Crystal & Symmetry & System & Method & Remark & Result & expt. \\
\hline
HfZr₅N₆(010) surface & #12 & 14.5 Å thick film & r²SCAN & - & theoretical energy band gap 0.00 eV & - \\
HInO₂ & #31 & phosphorus on the oxygen site (P_O) (4-fold site), 1-in-16 replacement & r²SCAN & - & total spin magnetic moment of the cell 1 Bohr magnetons; maximum local spin moment 0.236 Bohr magnetons & - \\
tetragonal ZrO₂(100) surface & - & 10.8 Å thick film & HSE06@PBE & - & theoretical energy band gap 5.46 eV & bulk ZrO2 (tetragonal, P42/nmc): band gap = 5.8 eV \\
InCu₂Sb & #187 & - & r²SCAN+rVV10 & - & average volume per atom 18.4 Å³/atom & - \\
CdHg₂Se₃ & #156 & - & PBEsol & - & theoretical energy band gap 0.00 eV & - \\
MgZn3Si4N8 & R-3m & - & SevenNet-l3i5 (machine-learned potential) & - & ΔHf -0.50 eV atom⁻¹ & - \\
In₂AlN₃ & #36 & neutral aluminum vacancy (V_Al), supercell of 24 atoms & PBE & - & average outward breathing displacement of the defect's nearest neighbours 0.306 angstrom; largest displacement of a host atom 0.331 angstrom & - \\
GaAlAs₂ & - & (112̄0) surface slab, ~8 Å slab cut parallel to the {110} planes of the cubic parent structure & LDA & - & theoretical direct band gap 1.425 eV & - \\
antifluorite K₂Te(111) surface & - & 9.5 Å thick film & rSCAN & doubtful: it includes the strain energy of another functional's geometry & surface energy σ 0.16 J/m^2 & - \\
Rb₄Cl₃F & #221 & - & PBEsol & - & highest Γ-point phonon frequency of the simulation cell 143.9 cm^-1 & - \\
PdNiGeSi & Pmn21 & (100) surface, 6.7 Å film & PBE & - & mean NN distance 2.335 angstrom; separation of the film's two opposite outermost atomic planes 5.001 angstrom; shortest interatomic distance 2.217 angstrom & - \\
PtCuAl₄(100) surface & #97 & 6.1 Å thick film & r²SCAN & doubtful: it includes the strain energy of another functional's geometry & surface energy σ 1.42 J/m^2 & - \\
LiAg2Ge & Fm-3m & (110) surface, 4.5 Å film & LDA & - & N(E) within ~0.2 eV of EF 0.343 states/eV per atom & - \\
Zr₂SSe₂Te & #6 & - & PBE+D3(BJ) & - & ΔHf -1.29 eV atom⁻¹ & - \\
CuGaW₂O₈ & #3 & neutral copper on the tungsten site (Cu_W) (6-fold site), supercell of 24 atoms & HSE06 & doubtful & theoretical maximum bandgap in the neighbourhood of the Fermi energy 1.134 eV & - \\
SnGe₂(100) surface & #12 & H-passivated thin film, t = 12.6 Å & PBE+D3(BJ) & - & electron affinity 4.12 eV & - \\
Ga₄P₂SbAs & #82 & - & r²SCAN+D3(BJ)-ATM & - & average volume per atom 22.5 Å³/atom & - \\
Hf2ZrTaSe8 & C2/m & sheet, 2 layers & rev-vdW-DF2 & - & theoretical energy band gap 0.00 eV & - \\
LiSbO₃(112̄0) surface & #148 & 10.4 Å thick film & r²SCAN+D3(BJ) & - & surface energy σ 1.68 J/m^2 & - \\
KRbAgAlF₆ & #216 & neutral fluorine vacancy (V_F), supercell of 40 atoms & r²SCAN0 & - & theoretical maximum bandgap in the neighbourhood of the Fermi energy 3.021 eV; theoretical HOMO-LUMO energy gap ΔEHL 2.512 eV; total spin magnetic moment of the cell 1 Bohr magnetons; maximum local spin moment 0.152 Bohr magnetons & - \\
Au₃Mg₂Zn & #164 & - & PBE & - & theoretical energy band gap 0.00 eV & - \\
PrAg₂Si₂ & #139 & - & PBE & - & net magnetization 0.45 μB per atom & - \\
alpha-Ti & P63/mmc & (0001) surface, 9.3 Å film & PBEsol & doubtful: it includes the strain energy of another functional's geometry & surface energy σ 2.25 J/m^2 & Ti (P63/mmc): mean surface energy = 1.7 J/m² \\
CoNiSi₂As₂(112̄0) surface & #160 & 6.1 Å thick film & PBE & - & mean NN distance 2.348 angstrom; separation of the film's two opposite outermost atomic planes 4.184 angstrom; shortest interatomic distance 2.286 angstrom & - \\
Sr₂Sc₂CAs₂ & #187 & silver on the strontium site (Ag_Sr), 1-in-8 replacement & PBEsol & - & N(E) within ~0.4 eV of EF 0.370 states/eV per atom & - \\
Be₂ZnCd₃Te₆ & #1 & - & PBE & doubtful: it includes the strain energy of another functional's geometry & ΔH_mix relative to BeZn₂Te₃ (Imm2) and BeCd₂Te₃ (Imm2) 4.152 meV/atom & - \\
InGaAl₂O₆ & #146 & lead on the aluminum site (Pb_Al) (site 2 of 2), 1-in-8 replacement & vdW-DF-C09 & - & total spin magnetic moment of the cell 0.926 Bohr magnetons; maximum local spin moment 0.247 Bohr magnetons & - \\
WReS₄ & #8 & free-standing 2D crystal, thickness of 2 layers & LDA+SOC & - & work function 4.57 eV & - \\
TiNiSi & #129 & vanadium on the titanium site, 25% V doping & PBEsol & - & N(E) within ~0.4 eV of EF 0.720 states/eV per atom & - \\
BiSbSeTe₂ & #10 & - & r²SCAN+rVV10 & - & theoretical energy band gap 0.30 eV & - \\
GaB₅As₆ & #25 & neutral boron vacancy (V_B) (site 3 of 3), 24-atom supercell, elemental reference states & vdW-DF-cx & doubtful: it includes the strain energy of another functional's geometry & E_form 2.04 eV & - \\
Hg₃Zn₃Se₃Te₂S & #157 & - & LDA & - & theoretical energy band gap 0.00 eV & - \\